Relaxed structures from a DFT study of RuCp2 adsorbed on bare tetragonal SrTiO3(001), TiO2-ended

They can include metastable forms and reference structures, such as a clean host or a free molecule. Learned potentials proposed many of the starting structures, and made any amorphous part.

A slab (C10H10O64RuSr16Ti24), relaxed in r2SCAN+rVV10 with the first 40 atoms held:
125
Lattice="11.0046 0 0 0 11.0046 0 0 0 29" pbc="T T F"
O 1.368 1.44 5.019
O 4.113 1.425 5.011
O 6.871 1.44 5.019
O 9.615 1.425 5.011
O 1.376 4.192 5.007
O 4.133 4.176 5
O 6.878 4.192 5.007
O 9.636 4.176 5
O 1.368 6.943 5.019
O 4.113 6.928 5.011
O 6.871 6.943 5.019
O 9.615 6.928 5.011
O 1.376 9.694 5.007
O 4.133 9.679 5
O 6.878 9.694 5.007
O 9.636 9.679 5
Ti 2.747 2.672 5.094
Ti 8.249 2.672 5.094
Ti 5.495 5.42 5.092
Ti 10.997 5.42 5.092
Ti 2.747 8.175 5.094
Ti 8.249 8.175 5.094
Ti 5.495 10.922 5.092
Ti 10.997 10.922 5.092
Sr -0.001 2.709 6.84
Sr 5.502 2.709 6.84
Sr 2.739 5.46 6.839
Sr 8.241 5.46 6.839
Sr -0.001 8.211 6.84
Sr 5.502 8.211 6.84
Sr 2.739 10.963 6.839
Sr 8.241 10.963 6.839
O 5.492 0.015 6.94
O 10.994 0.015 6.94
O 2.755 2.787 6.94
O 8.258 2.787 6.94
O 5.492 5.518 6.94
O 10.994 5.518 6.94
O 2.755 8.29 6.94
O 8.258 8.29 6.94
O 1.5 1.292 8.865
O 6.997 1.29 8.884
O 4.25 1.529 8.896
O 9.749 1.532 8.89
Ti 2.747 2.672 8.891
Ti 8.248 2.669 8.893
O 1.253 4.042 8.9
O 6.756 4.04 8.898
O 3.999 4.279 8.894
O 9.506 4.279 8.909
Ti 5.476 5.421 8.894
Ti 10.978 5.424 8.893
O 1.495 6.793 8.884
O 6.992 6.79 8.893
O 4.245 7.031 8.891
O 9.748 7.028 8.89
Ti 2.746 8.173 8.893
Ti 8.248 8.174 8.913
O 1.259 9.544 8.901
O 6.758 9.546 8.893
O 4.005 9.783 8.911
O 9.515 9.786 8.914
Ti 5.479 10.925 8.893
Ti 10.985 10.93 8.893
O 0.045 0.058 10.841
O 2.756 2.751 10.85
O 5.485 5.494 10.847
O 8.264 8.266 10.845
O 5.521 0.014 10.855
Sr 5.478 2.726 10.946
Sr 10.979 2.737 10.947
O 8.258 2.753 10.856
O 0.014 5.52 10.852
Sr 2.716 5.477 10.944
Sr 8.219 5.483 10.942
O 2.76 8.25 10.856
Sr 5.484 8.228 10.945
Sr 10.973 8.232 10.937
Sr 2.723 10.982 10.946
Sr 8.223 10.971 10.949
Ti 2.67 2.741 12.697
Ti 8.178 2.739 12.7
Ti 5.413 5.479 12.695
Ti 10.926 5.496 12.698
O 6.919 6.89 12.685
Ti 2.674 8.242 12.699
Ti 8.169 8.241 12.729
O 9.695 9.633 12.676
Ti 5.423 10.997 12.7
Ti 10.935 11.003 12.684
O 1.424 1.387 12.793
O 4.17 1.36 12.782
O 6.925 1.383 12.803
O 9.67 1.364 12.795
O 1.434 4.132 12.776
O 4.184 4.112 12.78
O 6.938 4.137 12.791
O 9.686 4.124 12.79
O 1.416 6.89 12.806
O 4.173 6.864 12.8
O 9.672 6.866 12.78
O 1.431 9.633 12.785
O 4.191 9.616 12.789
O 6.939 9.632 12.794
H 7.805 5.804 14.672
H 10.574 8.525 14.665
H 5.911 7.748 14.768
H 8.686 10.469 14.797
C 7.424 6.28 15.563
C 6.423 7.311 15.614
C 10.11 8.902 15.563
C 9.111 9.932 15.634
Ru 8.289 8.078 16.483
C 7.819 5.99 16.902
C 10.393 8.476 16.894
C 6.211 7.647 16.983
C 8.785 10.133 17.008
H 8.556 5.26 17.2
H 0.098 7.714 17.177
H 5.519 8.389 17.353
H 8.068 10.842 17.392
C 7.073 6.834 17.78
C 9.577 9.236 17.788
H 7.15 6.856 18.856
H 9.559 9.145 18.863

A slab (C10H10O64RuSr16Ti24), relaxed in r2SCAN+rVV10 with the first 40 atoms held:
125
Lattice="11.0046 0 0 0 11.0046 0 0 0 29" pbc="T T F"
O 1.368 1.44 5.019
O 4.113 1.425 5.011
O 6.871 1.44 5.019
O 9.615 1.425 5.011
O 1.376 4.192 5.007
O 4.133 4.176 5
O 6.878 4.192 5.007
O 9.636 4.176 5
O 1.368 6.943 5.019
O 4.113 6.928 5.011
O 6.871 6.943 5.019
O 9.615 6.928 5.011
O 1.376 9.694 5.007
O 4.133 9.679 5
O 6.878 9.694 5.007
O 9.636 9.679 5
Ti 2.747 2.672 5.094
Ti 8.249 2.672 5.094
Ti 5.495 5.42 5.092
Ti 10.997 5.42 5.092
Ti 2.747 8.175 5.094
Ti 8.249 8.175 5.094
Ti 5.495 10.922 5.092
Ti 10.997 10.922 5.092
Sr -0.001 2.709 6.84
Sr 5.502 2.709 6.84
Sr 2.739 5.46 6.839
Sr 8.241 5.46 6.839
Sr -0.001 8.211 6.84
Sr 5.502 8.211 6.84
Sr 2.739 10.963 6.839
Sr 8.241 10.963 6.839
O 5.492 0.015 6.94
O 10.994 0.015 6.94
O 2.755 2.787 6.94
O 8.258 2.787 6.94
O 5.492 5.518 6.94
O 10.994 5.518 6.94
O 2.755 8.29 6.94
O 8.258 8.29 6.94
O 1.494 1.288 8.886
O 6.997 1.293 8.881
O 4.245 1.535 8.879
O 9.747 1.529 8.895
Ti 2.742 2.674 8.891
Ti 8.248 2.672 8.893
O 1.258 4.036 8.879
O 6.757 4.043 8.899
O 4.006 4.283 8.914
O 9.508 4.277 8.912
Ti 5.48 5.427 8.894
Ti 10.981 5.423 8.892
O 1.498 6.792 8.882
O 6.995 6.793 8.881
O 4.247 7.033 8.893
O 9.753 7.024 8.895
Ti 2.747 8.173 8.893
Ti 8.249 8.173 8.913
O 1.256 9.545 8.9
O 6.756 9.55 8.909
O 4.002 9.784 8.909
O 9.51 9.782 8.904
Ti 5.473 10.93 8.894
Ti 10.981 10.925 8.893
O 5.488 0.053 10.845
O 2.755 2.755 10.85
O 0.049 5.491 10.842
O 8.27 8.25 10.845
O 0.008 0.02 10.853
Sr 5.474 2.737 10.941
Sr 10.978 2.729 10.946
O 8.254 2.752 10.856
Sr 2.723 5.48 10.948
O 5.518 5.527 10.855
Sr 8.223 5.488 10.949
Sr 5.484 8.238 10.949
Sr 10.973 8.232 10.943
O 2.758 8.255 10.856
Sr 2.713 10.981 10.947
Sr 8.219 10.976 10.934
Ti 5.414 0.009 12.692
Ti 2.669 2.741 12.696
Ti 8.176 2.74 12.699
Ti 5.423 5.493 12.7
Ti 10.935 5.487 12.686
O 9.674 6.858 12.69
Ti 2.673 8.244 12.7
Ti 8.169 8.246 12.729
O 6.931 9.631 12.679
Ti 10.924 10.995 12.699
O 1.417 1.387 12.782
O 4.164 1.373 12.792
O 6.922 1.38 12.8
O 9.666 1.364 12.802
O 1.438 4.132 12.786
O 4.188 4.124 12.768
O 6.94 4.136 12.801
O 9.689 4.122 12.777
O 1.415 6.892 12.8
O 4.173 6.873 12.805
O 6.923 6.891 12.79
O 1.432 9.634 12.794
O 4.19 9.627 12.782
O 9.69 9.624 12.781
H 8.567 5.96 14.716
H 5.868 8.758 14.728
H 7.837 10.628 14.711
H 10.533 7.827 14.762
C 8.969 6.442 15.595
C 10.013 7.429 15.62
C 6.376 9.16 15.592
C 7.421 10.147 15.584
Ru 8.187 8.295 16.486
C 8.567 6.197 16.941
C 6.119 8.807 16.95
C 7.799 10.394 16.936
C 10.247 7.784 16.982
H 8.56 0.081 17.264
H 7.801 5.504 17.257
H 5.388 8.089 17.289
H 10.972 8.502 17.333
C 9.355 7.023 17.798
C 6.997 9.567 17.781
H 9.287 7.068 18.874
H 7.049 9.521 18.858

A slab (C10H10O64RuSr16Ti24), relaxed in r2SCAN+rVV10 with the first 40 atoms held:
125
Lattice="11.0046 0 0 0 11.0046 0 0 0 29" pbc="T T F"
O 1.368 1.44 5.019
O 4.113 1.425 5.011
O 6.871 1.44 5.019
O 9.615 1.425 5.011
O 1.376 4.192 5.007
O 4.133 4.176 5
O 6.878 4.192 5.007
O 9.636 4.176 5
O 1.368 6.943 5.019
O 4.113 6.928 5.011
O 6.871 6.943 5.019
O 9.615 6.928 5.011
O 1.376 9.694 5.007
O 4.133 9.679 5
O 6.878 9.694 5.007
O 9.636 9.679 5
Ti 2.747 2.672 5.094
Ti 8.249 2.672 5.094
Ti 5.495 5.42 5.092
Ti 10.997 5.42 5.092
Ti 2.747 8.175 5.094
Ti 8.249 8.175 5.094
Ti 5.495 10.922 5.092
Ti 10.997 10.922 5.092
Sr -0.001 2.709 6.84
Sr 5.502 2.709 6.84
Sr 2.739 5.46 6.839
Sr 8.241 5.46 6.839
Sr -0.001 8.211 6.84
Sr 5.502 8.211 6.84
Sr 2.739 10.963 6.839
Sr 8.241 10.963 6.839
O 5.492 0.015 6.94
O 10.994 0.015 6.94
O 2.755 2.787 6.94
O 8.258 2.787 6.94
O 5.492 5.518 6.94
O 10.994 5.518 6.94
O 2.755 8.29 6.94
O 8.258 8.29 6.94
O 1.494 1.294 8.881
O 6.997 1.289 8.885
O 4.245 1.529 8.894
O 9.748 1.535 8.879
Ti 2.746 2.672 8.893
Ti 8.245 2.674 8.891
O 1.255 4.044 8.9
O 6.761 4.037 8.878
O 4.006 4.277 8.911
O 9.509 4.284 8.914
Ti 5.479 5.423 8.892
Ti 10.983 5.428 8.894
O 1.492 6.793 8.88
O 7 6.793 8.882
O 4.251 7.024 8.895
O 9.749 7.033 8.893
Ti 2.747 8.174 8.913
Ti 8.249 8.173 8.894
O 6.759 9.545 8.9
O 1.254 9.551 8.909
O 4.008 9.782 8.905
O 9.505 9.784 8.909
Ti 5.479 10.926 8.893
Ti 10.976 10.931 8.894
O 10.991 0.054 10.845
O 8.258 2.755 10.85
O 5.551 5.491 10.842
O 2.766 8.249 10.845
O 5.513 0.021 10.853
Sr 5.477 2.731 10.946
Sr 10.977 2.738 10.941
O 2.752 2.753 10.856
O 0.016 5.529 10.855
Sr 2.721 5.49 10.949
Sr 8.226 5.481 10.948
Sr 5.471 8.233 10.942
Sr 10.987 8.239 10.949
O 8.26 8.255 10.857
Sr 2.718 10.976 10.935
Sr 8.217 10.982 10.947
Ti 10.917 0.01 12.692
Ti 2.674 2.741 12.699
Ti 8.172 2.742 12.697
Ti 5.433 5.489 12.686
Ti 10.926 5.494 12.7
O 4.173 6.859 12.69
Ti 2.667 8.248 12.729
Ti 8.176 8.245 12.701
O 1.429 9.632 12.68
Ti 5.422 10.997 12.698
O 1.421 1.381 12.801
O 4.165 1.365 12.801
O 6.92 1.387 12.783
O 9.667 1.374 12.792
O 1.437 4.136 12.799
O 4.187 4.123 12.78
O 6.941 4.132 12.786
O 9.691 4.125 12.768
O 1.422 6.891 12.794
O 6.918 6.892 12.798
O 9.676 6.875 12.807
O 4.188 9.625 12.777
O 6.935 9.634 12.795
O 9.693 9.628 12.781
H 5.045 7.924 14.719
H 0.386 8.713 14.713
H 2.282 10.658 14.726
H 3.152 5.982 14.759
C 3.556 6.498 15.618
C 4.557 7.528 15.598
C 0.873 9.126 15.584
C 1.875 10.157 15.592
Ru 2.713 8.334 16.487
C 4.805 7.923 16.945
C 0.621 8.751 16.937
C 3.195 6.265 16.978
C 2.232 10.409 16.951
H 2.959 0.124 17.29
H 2.467 5.549 17.327
H 10.923 8 17.265
H 5.507 8.679 17.264
C 3.966 7.144 17.799
C 1.459 9.541 17.781
H 3.918 7.209 18.875
H 1.502 9.487 18.858

A slab (C10H10O64RuSr16Ti24), relaxed in r2SCAN+rVV10 with the first 40 atoms held:
125
Lattice="11.0046 0 0 0 11.0046 0 0 0 29" pbc="T T F"
O 1.368 1.44 5.019
O 4.113 1.425 5.011
O 6.871 1.44 5.019
O 9.615 1.425 5.011
O 1.376 4.192 5.007
O 4.133 4.176 5
O 6.878 4.192 5.007
O 9.636 4.176 5
O 1.368 6.943 5.019
O 4.113 6.928 5.011
O 6.871 6.943 5.019
O 9.615 6.928 5.011
O 1.376 9.694 5.007
O 4.133 9.679 5
O 6.878 9.694 5.007
O 9.636 9.679 5
Ti 2.747 2.672 5.094
Ti 8.249 2.672 5.094
Ti 5.495 5.42 5.092
Ti 10.997 5.42 5.092
Ti 2.747 8.175 5.094
Ti 8.249 8.175 5.094
Ti 5.495 10.922 5.092
Ti 10.997 10.922 5.092
Sr -0.001 2.709 6.84
Sr 5.502 2.709 6.84
Sr 2.739 5.46 6.839
Sr 8.241 5.46 6.839
Sr -0.001 8.211 6.84
Sr 5.502 8.211 6.84
Sr 2.739 10.963 6.839
Sr 8.241 10.963 6.839
O 5.492 0.015 6.94
O 10.994 0.015 6.94
O 2.755 2.787 6.94
O 8.258 2.787 6.94
O 5.492 5.518 6.94
O 10.994 5.518 6.94
O 2.755 8.29 6.94
O 8.258 8.29 6.94
O 1.492 1.291 8.88
O 6.999 1.288 8.879
O 4.255 1.526 8.863
O 9.747 1.528 8.881
Ti 2.749 2.666 8.904
Ti 8.248 2.667 8.89
O 1.261 4.048 8.938
O 6.758 4.044 8.909
O 4.008 4.28 8.906
O 9.507 4.276 8.91
Ti 5.478 5.424 8.892
Ti 10.973 5.431 8.912
O 1.495 6.797 8.884
O 6.996 6.793 8.884
O 4.247 7.032 8.883
O 9.746 7.037 8.864
Ti 2.748 8.174 8.89
Ti 8.248 8.172 8.891
O 1.254 9.546 8.909
O 6.759 9.545 8.915
O 4.005 9.784 8.905
O 9.506 9.784 8.912
Ti 5.472 10.932 8.893
Ti 10.979 10.926 8.892
O 2.816 2.692 10.845
O 10.962 5.58 10.846
O 2.78 8.256 10.847
O 0.001 0.035 10.853
O 5.5 0.038 10.853
O 8.261 2.733 10.851
Sr 10.975 2.733 10.941
Sr 2.712 5.481 10.925
O 5.501 5.537 10.852
O 8.281 8.232 10.856
Sr 8.214 10.974 10.945
Sr 5.468 2.729 10.953
Sr 8.221 5.475 10.95
Sr 5.479 8.237 10.95
Sr 10.978 8.227 10.953
Sr 2.717 10.986 10.952
O 1.411 4.115 12.596
Ti 5.415 0 12.701
Ti 2.657 2.75 12.707
Ti 8.174 2.73 12.691
Ti 5.422 5.495 12.693
Ti 10.915 5.493 12.722
Ti 2.679 8.244 12.688
Ti 8.174 8.24 12.7
Ti 10.923 10.996 12.694
O 1.422 1.384 12.795
O 4.177 1.363 12.83
O 6.926 1.375 12.795
O 9.674 1.371 12.819
O 4.173 4.129 12.777
O 6.926 4.122 12.779
O 9.674 4.125 12.756
O 1.432 6.889 12.761
O 4.172 6.87 12.83
O 6.926 6.879 12.789
O 9.678 6.87 12.848
O 1.431 9.634 12.778
O 4.187 9.623 12.776
O 6.937 9.623 12.771
O 9.687 9.626 12.777
H 2.914 5.725 15.103
C 2.135 5.011 15.321
H 0.281 6.275 15.332
C 0.732 5.291 15.381
H 3.256 3.077 15.5
C 2.307 3.6 15.476
C 0.041 4.05 15.601
C 1.011 3.01 15.657
H 9.977 3.929 15.681
H 0.808 1.959 15.783
Ru 1.385 4.427 17.273
H 3.215 6.18 18.729
C 2.42 5.468 18.884
C 1.025 5.766 18.949
H 0.582 6.745 18.851
H 3.51 3.519 19.052
C 2.575 4.059 19.055
C 1.277 3.487 19.233
C 0.319 4.543 19.167
H 10.254 4.438 19.267
H 1.062 2.442 19.391

A slab (C10H10O64RuSr16Ti24), relaxed in r2SCAN+rVV10 with the first 40 atoms held:
125
Lattice="11.0046 0 0 0 11.0046 0 0 0 29" pbc="T T F"
O 1.368 1.44 5.019
O 4.113 1.425 5.011
O 6.871 1.44 5.019
O 9.615 1.425 5.011
O 1.376 4.192 5.007
O 4.133 4.176 5
O 6.878 4.192 5.007
O 9.636 4.176 5
O 1.368 6.943 5.019
O 4.113 6.928 5.011
O 6.871 6.943 5.019
O 9.615 6.928 5.011
O 1.376 9.694 5.007
O 4.133 9.679 5
O 6.878 9.694 5.007
O 9.636 9.679 5
Ti 2.747 2.672 5.094
Ti 8.249 2.672 5.094
Ti 5.495 5.42 5.092
Ti 10.997 5.42 5.092
Ti 2.747 8.175 5.094
Ti 8.249 8.175 5.094
Ti 5.495 10.922 5.092
Ti 10.997 10.922 5.092
Sr -0.001 2.709 6.84
Sr 5.502 2.709 6.84
Sr 2.739 5.46 6.839
Sr 8.241 5.46 6.839
Sr -0.001 8.211 6.84
Sr 5.502 8.211 6.84
Sr 2.739 10.963 6.839
Sr 8.241 10.963 6.839
O 5.492 0.015 6.94
O 10.994 0.015 6.94
O 2.755 2.787 6.94
O 8.258 2.787 6.94
O 5.492 5.518 6.94
O 10.994 5.518 6.94
O 2.755 8.29 6.94
O 8.258 8.29 6.94
O 1.494 1.293 8.88
O 6.996 1.288 8.887
O 4.244 1.529 8.896
O 9.747 1.534 8.879
Ti 2.745 2.672 8.893
Ti 8.245 2.673 8.891
O 1.254 4.043 8.899
O 6.76 4.036 8.879
O 4.005 4.277 8.911
O 9.508 4.283 8.912
Ti 5.479 5.422 8.892
Ti 10.982 5.427 8.893
O 1.492 6.793 8.884
O 7 6.792 8.881
O 4.25 7.024 8.894
O 9.749 7.033 8.891
Ti 2.747 8.174 8.913
Ti 8.249 8.172 8.893
O 6.758 9.544 8.901
O 1.253 9.55 8.91
O 4.007 9.783 8.901
O 9.504 9.784 8.911
Ti 5.479 10.925 8.893
Ti 10.975 10.93 8.894
O 10.992 0.055 10.845
O 8.257 2.755 10.85
O 5.55 5.492 10.842
O 2.772 8.256 10.845
O 5.508 0.016 10.854
Sr 5.475 2.729 10.946
Sr 10.975 2.737 10.941
O 2.748 2.753 10.856
O 0.01 5.524 10.855
Sr 2.72 5.488 10.948
Sr 8.224 5.479 10.948
Sr 5.47 8.233 10.944
Sr 10.986 8.237 10.947
O 8.26 8.251 10.856
Sr 2.717 10.976 10.935
Sr 8.215 10.98 10.947
Ti 10.916 0.009 12.691
Ti 2.673 2.74 12.7
Ti 8.17 2.74 12.696
Ti 5.431 5.488 12.687
Ti 10.924 5.492 12.7
O 4.171 6.858 12.692
Ti 2.666 8.246 12.727
Ti 8.175 8.243 12.7
O 1.428 9.632 12.68
Ti 5.42 10.995 12.7
O 1.419 1.38 12.804
O 4.164 1.365 12.798
O 6.918 1.386 12.782
O 9.665 1.373 12.792
O 1.437 4.138 12.803
O 4.186 4.122 12.777
O 6.939 4.131 12.785
O 9.689 4.124 12.769
O 1.42 6.891 12.778
O 6.917 6.891 12.801
O 9.676 6.874 12.81
O 4.187 9.624 12.79
O 6.934 9.633 12.792
O 9.691 9.628 12.776
H 3.045 5.909 14.685
H 0.302 8.655 14.655
H 4.962 7.824 14.797
H 2.215 10.578 14.778
C 3.419 6.386 15.579
C 4.434 7.401 15.639
C 0.766 9.039 15.551
C 1.778 10.058 15.618
Ru 2.568 8.2 16.485
C 3 6.107 16.913
C 0.468 8.632 16.885
C 4.633 7.74 17.011
C 2.097 10.268 16.992
H 2.249 5.388 17.203
H 10.752 7.881 17.171
H 5.331 8.472 17.387
H 2.823 10.97 17.373
C 3.749 6.941 17.798
C 1.29 9.388 17.775
H 3.66 6.966 18.873
H 1.302 9.306 18.851
